Calculated properties

Q: What does rev-vdW-DF2 give for Si in place of one Mo atom 0.7 Å below the stepped Mo(321) surface?
A: The height of Si above the clean surface's top atoms is -0.70 Å, the displacement of Si from the lattice site is 0.07 Å, the distance from Si to the nearest Mo is 2.64 Å, the Bader charge of Si is -0.43 e and the largest displacement of a host atom is 0.10 Å.